| formula | symmetry | system | method | remark | result |
|---|---|---|---|---|---|
| a-InGaZnO$_{4}$ model prepared by cooling at 3 K/ps | - | metal with a share of the trapped electrons at an O vacancy holding one H (charge -1; with two electrons trapped on metals) | HSE06 on r2SCAN geometries | such values missed their lab check; a learned potential made the glass; most sites may ionize in a larger cell; most sites are probably less stable than at charge +1 | site-averaged magnitude of the ⁶⁷Zn NMR quadrupolar coupling C_Q (6 such Zn sites) 21.7 MHz; unsigned ⁶⁷Zn QCC (C_Q), min. over 6 Zn sites 14.5 MHz; unsigned ⁶⁷Zn QCC (C_Q), max. over 6 Zn sites 30.8 MHz; 1σ dispersion in the magnitude of C_Q (e²qQ/h) for ⁶⁷Zn over 6 zinc sites 6.2 MHz |
| amorphous SiO$_{2}$ with 4.1×10¹⁴ OH/cm² | - | Mo(CO)6 adsorbed on a full inhibitor layer of HCOOH (bound by HCOOH + OH* → CHO2* + H2O; 4.1 per nm²), A = 1.45 nm² per cell | optB88-vdW//r2SCAN+rVV10 | not checked against measurements; one patch of a glass that a learned potential made; the slab has a lower form | molecular adsorption energy, E(surface + molecule) − E(surface) − E(molecule) -0.69 eV |
| H-covered Si(001)-2×1 | - | reaction SiHCl3(g) + H* → SiHCl2* + HCl(g) (exchange with a surface group; the two bonds swap partners) at a surface Si atom, 2.36 nm² cell | transition-state theory on rev-vdW-DF2//r2SCAN+rVV10 | not checked against measurements | log10 of the rate in s⁻¹ per unoccupied site for gas-phase reactant at 1 Torr crossing the barrier at 400 °C -9.5; log10 of the rate in s⁻¹ per unoccupied site for gas-phase reactant at 1 Torr crossing the barrier at 600 °C -6.8; log10 of the rate in s⁻¹ per unoccupied site for gas-phase reactant at 1 Torr crossing the barrier at 800 °C -5.0; log10 of the rate in s⁻¹ per unoccupied site for gas-phase reactant at 1 Torr crossing the barrier at 1000 °C -3.8; log10 of the rate coefficient in s⁻¹ for crossing the barrier out of the adsorbed state at 400 °C -0.4; log10 of the rate coefficient in s⁻¹ for crossing the barrier out of the adsorbed state at 600 °C 2.7 |
| rutile titanium dioxide | #136 | W-on-Ti substitution ($\mathrm{W_{Ti}}$), charge +1, spin 1/2, about D2h symmetry, nucleus: W with 6 O at 1.91 to 1.98 Å, part of the defect and with the most spin | r2SCAN on HSE06 geometries | - | spin-up minus spin-down electron count in the atom's Voronoi cell 0.531 electrons |
| ethylenediamine-promoted hydrolytic cleavage of the Si–N bond of SiF$_{3}$-N(SiH$_{3}$)$_{2}$ (a cluster representing silicon nitride) in water | - | associative pathway, 3 additional explicit waters, etchant concentration 1 mol/L | PBE0-D3(BJ)/SMD//B3LYP-D4 | this method missed its lab check | Gibbs free energy of the reactant complex relative to the separated reactants at 25 °C 29.4 kJ mol⁻¹; free energy of intermediate 1 (adduct) at 25 °C with respect to the separated reactants 1.3 kJ mol⁻¹; Gibbs free energy of the second intermediate (adduct) relative to the separated reactants at 25 °C -51.6 kJ mol⁻¹; Gibbs free energy change from the separate reactants to transition state 3 (forming the Si–O bond and transferring H) at 25 °C -7.9 kJ mol⁻¹; ΔG(INT3, adduct) vs. separated reactants at 25 °C -23.4 kJ mol⁻¹; ΔG$_{TS4}$ relative to the sum of the isolated reactants (H transfer, T = 25 °C) -8.4 kJ mol⁻¹ |
| Σ39 (752)[-111] symmetric tilt grain boundary in bcc W | - | - | RPBE | the same calculation in r2SCAN missed its lab check | GB energy 2.441 J/m2 |
| one In atom on free-standing monolayer 1H-MoS2 with two S vacancies, one in each face and as close as they can be | - | - | HSE06+rVV10 on r2SCAN+rVV10 geometries | not checked against measurements | activation energy for penetration of the sheet from the site where it lands 3.50 eV |
| aluminum nitride | - | K interstitial migration, path: the lowest for long-range travel within one plane, charge +1 | HSE06 | depends on the cell's size; a rival form or path lies close; not checked against measurements | minimum eigenvalue of ΔP$_{ij}$ = P$_{ij}$(saddle) − ⟨P$_{ij}$(ground state)⟩, averaged over orientations, P being the elastic dipole tensor (positive for expansion) -5.4 eV; intermediate principal value of the saddle-point elastic dipole tensor relative to the orientation-averaged ground state (positive = expansive) 11.7 eV; maximum eigenvalue of the elastic dipole difference P$_{saddle}$ − ⟨P$_{gs}$⟩, with ⟨ ⟩ the average over orientations (positive = expansive) 13.3 eV |
| the aqueous reaction HF + SiF3(GeH3) → SiF4 + GeH4 | - | undissociated molecules at 1 mol/L in pure water, no explicit solvent | DLPNO-CCSD(T)/CBS//B3LYP-D4 plus ωB97M-V/SMD solvation | checked against only a few measurements; the continuum hydrates HF too weakly | free-energy change ΔG from reactants to products at 25 °C -116.9 kJ mol⁻¹ |
| gallium arsenide | #216 | - | r2SCAN | - | Bader charge of Ga (on the site beside 4 As) 0.75 e; Bader charge of As (on the site beside 4 Ga) -0.75 e |
| monoclinic polymorph of Hf$_{0.5}$Zr$_{0.5}$O$_{2}$ (space group P21/c) | - | lattice-matched to the polar phase's (111) plane under +2% biaxial strain, own minimum-energy orientation, cation disorder from a single Hf$_{16}$Zr$_{16}$O$_{64}$ SQS | r2SCAN+rVV10 | - | mass density 8.263 g/cm³; effective IR-active phonon frequency 340 1/cm |
| Ta-doped Σ5 (210)[001] symmetric tilt grain boundary of bcc Mo | - | on the Mo site under the strongest compression, 1 solute/0.89 nm² | r2SCAN | this method missed its lab check | segregation energy from substitutional solution in bulk molybdenum (negative when the solute is bound) 0.22 eV |
| amorphous In-Ga oxide (In:Ga = 1:1) | - | O atom (bonded to 2 In and 1 Ga at 1.85 to 2.09 Å), defect-free, quenched sample 2 | r2SCAN with semicore states | such values missed their lab check; a learned potential made the glass; the sign means little, as η is near 1 | ¹⁷O quadrupole coupling C_Q (eQV_zz/h) -4.58 MHz |
| the second transition state in the aqueous oxidation of the Si-Si bond of SiF-Si at a corner of a ten-atom cage cut from silicon and capped with H, as on a (111) face (a cluster model of silicon) by peracetic acid | - | 3 further explicit waters, etchant at 1 mol/L, multistep oxidation; at this point: Si-O forms, Si-Si breaks, O-O breaks and H transfer | B3LYP-D4/C-PCM | - | Si(central)–Si(leaving) bond length 2.436 Å; imaginary frequency magnitude 454 1/cm |
| bare (010)-oriented β-Ga$_{2}$O$_{3}$ surface | - | O atom (in ClMoO2; bonded to Mo, and to Ga of the surface) of the adsorbed product of the step MoO2Cl2 → MoO2Cl* + Cl*, adsorbed at an areal density of 0.73/nm² | r2SCAN+rVV10 | the surface is metastable, as it has a lower form; the product may have lower forms | O–Mo bond length 1.78 Å; O(adsorbate)-Ga(surface) bond distance 1.89 Å; z coordinate relative to the highest non-hydrogen atom of the slab without adsorbate 1.4 Å |
| an isolated pair of neutral Zn and Os atoms | - | lowest electronic state found | scalar-relativistic r2SCAN | - | HOMO energy at 0.35 Å -5.72 eV; HOMO energy at 0.4 Å -5.51 eV; HOMO energy at 0.45 Å -5.46 eV; HOMO energy at 0.5 Å -5.28 eV; HOMO energy at 0.6 Å -5.63 eV; HOMO energy at 0.7 Å -5.19 eV |
| OH-terminated m-HfO$_{2}$($\bar{1}$11) (terminal OH: 2.3 nm⁻², bridging OH: 2.3 nm⁻²) | - | surface O atom (bonded to H, O and Hf; donating an H bond to F; 0.1 Å below the adsorbate-free surface's top heavy atom) beside reacted F2 (split into 2 × F (on Hf)), adsorbed at an areal density of 0.76/nm² | PBEsol ΔSCF on r2SCAN+rVV10 geometries | its lab check passed, but had no case like this; other products may be lower; less sure, as electrons probably drifted into a level that the hole pulls down | O 1s core-level binding energy (CLBE, from the surface's pre-adsorption vacuum level, aligned to one measured peak) 538.86 eV; O 1s binding energy shift relative to the substrate peak 3.51 eV |
| the reaction SiClF3* → SiF3* + Cl* on Si-terminated Mo3Si(110) | - | - | optB88-vdW//rev-vdW-DF2 | not checked against measurements | surface reaction energy ΔE, each adsorbate in its own cell -0.72 eV |
| gas-phase dissociative electron attachment e⁻ + Mo(NtBu)2Me2 → Mo(NtBu)Me2 + NtBu⁻ | - | - | r2SCAN-D4//ωB97X-D3(BJ) | not checked against measurements; the double hybrid and the other functionals disagree | thermochemical threshold at 0 K 4.79 eV |
| the gas-phase dissociative ionization e⁻ + GeEt4 → GeEt3 + C2H5⁺ + 2 e⁻ | - | - | r2SCAN-D4//ωB97X-D3(BJ) | not checked against measurements | thermochemical threshold at 0 K 11.24 eV |
| the Ta adatom on Si/Ta-terminated CuAl2-type Ta2Si(101) | - | ideal cut, lowest-energy termination | RPBE + transition-state theory with r2SCAN vibrations | the same calculation in r2SCAN missed its lab check on pure metals' adatoms; its lowest form is Ta on Si's site plus Si adatom; a lower path may exist; this ideal face wouldn't be stable in equilibrium | log10 D of the defect itself, not weighted by its concentration, in cm²/s at 300 °C across [$\bar{1}$$\bar{1}$1] -23.0; log10 [δ_sD_s (cm³/s)] across [$\bar{1}$$\bar{1}$1], 100 °C, stoichiometric compound -48.3; log10 [δ_sD_s (cm³/s)] across [$\bar{1}$$\bar{1}$1], 300 °C, stoichiometric compound -35.2; log10 [δ_sD_s (cm³/s)] across [$\bar{1}$$\bar{1}$1], 400 °C, stoichiometric compound -31.6 |
| V-doped polar orthorhombic (Pca2_1) Hf$_{0.5}$Zr$_{0.5}$O$_{2}$ with V on 12.5% of the cation sites and compensating vacancies on 3.12% of the cation sites | - | cell and ions relaxed to zero stress, single Zr$_{14}$Hf$_{13}$V$_{4}$O$_{64}$ SQS cell | r2SCAN+rVV10 | - | mean Z* of V 5.27 e; mean Z* of Hf 5.38 e; mean Z* of Zr 5.37 e; mean Z* of O -2.60 e |
| gaseous IrHCl | - | name: chlorohydridoiridium | r2SCAN-D4//ωB97X-D3(BJ) | not checked against measurements | vertical ionisation energy (VIE) 9.01 eV; adiabatic IE 8.92 eV; EA_adiab 2.68 eV; vertical detachment energy (VDE) of the anion 2.97 eV |
| adatom of S on the S face on free-standing monolayer WSSe (Janus 2H) | - | - | dielectric-dependent range-separated hybrid r2SCAN | such values missed their lab check | trap level E$_{t}$ − E$_{v}$ (-/0) 2.77 eV; trap depth E$_{c}$ − E$_{t}$ (-/0) -0.01 eV; ε(0/-1) vs. vacuum -3.34 eV |
| intermediate in the aqueous cleavage of the Si-O bond of Si(OH)3-OSi(OH)3 (a cluster model of SiO2) by water (helped by F⁻) | - | 3 further explicit waters, etchant at 1 mol/L, associative path; at this point: adduct | B3LYP-D4/C-PCM | - | Si–O_LG distance (LG: leaving group) 1.675 Å |
| 2×1-reconstructed Si$_{0.5}$Ge$_{0.5}$(100) surface, one H per dimer atom, after 0.8 H per square nanometre are replaced by I | - | reaction H(surface) + 1/2 I2(g) → I(surface) + 1/2 H2(g), surface area of 1.23 nm² per cell | r2SCAN+rVV10 | this method missed its lab check on metals; one random arrangement of the alloy | mean energy of reaction for building up this coverage from zero -1.06 eV |
| the gas-phase reaction Ge(dmap)2 → Ge(dmap) + dmap | - | dmap: 1-dimethylamino-2-propoxo | PBE0-D3(BJ) | - | d(Ge-O) to the leaving ligand in the reactant 1.870 Å; d(Ge-N) to the leaving ligand in the reactant 2.388 Å; Wiberg-Mayer bond order to the leaving group (total) 1.00; Σq_Bader over the atoms of the leaving ligand, reactant state -0.62 e; vertical electronic dissociation energy (unrelaxed fragments) 427 kJ mol⁻¹ |
| cadmium telluride | - | interstitial H ($\mathrm{H_{i}}$), charge -1, C2v symmetry, local vibrational mode: the 2nd highest of 3 | HSE06 at r2SCAN's lattice | - | ω$_{harm}$ (64-site cell, 1 k-point) 872 1/cm |
| GaN in the NaCl (B1) structure containing 8.33% calcium and 8.33% zirconium on the metal sites | - | cell and ions relaxed to zero stress, single Ga$_{40}$Ca$_{4}$Zr$_{4}$N$_{48}$ SQS cell | r2SCAN+rVV10 | not checked against measurements | unit-cell edge length a 4.382 Å |
| gas-phase reaction HfCp2Cl2 → HfCpCl2 + Cp | - | - | a collision-limit estimate on PBE0-D3(BJ) | not checked against measurements | log10(k∞,max/s⁻¹) at 200 °C -20.1; log10(k∞,max/s⁻¹) at 300 °C -13.0; log10(k∞,max/s⁻¹) at 400 °C -8.0 |
| ZrF$_{4}$(100) in the β phase | - | ligand transfer F* + HI → I* + HF, which hands I to a top Zr atom (originally bonded to 6 F), surface area of 1.54 nm² per cell | r2SCAN+rVV10 | - | I-Zr separation at the saddle point (bond formed in the reaction) 3.05 Å; H-F separation at the saddle point (bond formed in the reaction) 1.32 Å; hydrogen-iodine distance in the transition-state geometry, for the bond that breaks 1.78 Å; fluorine-zirconium distance in the transition-state geometry, for the bond that breaks 2.06 Å; ω$_{imag}$ at the TS, lower bound on its absolute value 493 1/cm |
| gaseous Hf(OSiF(OSiH3)2)Cl3 | - | - | ωB97X-D3(BJ) | - | molecular dipole moment 1.37 D |